Simulation summary

Compound & Space group & Case & Functional & Vacuum work function [eV] \\
\hline
CGeSi & P3m1, No. 156 & (11$\bar{2}$0) face, d$_{slab}$ = 5.0 Å & DFT-PBE & 4.62 \\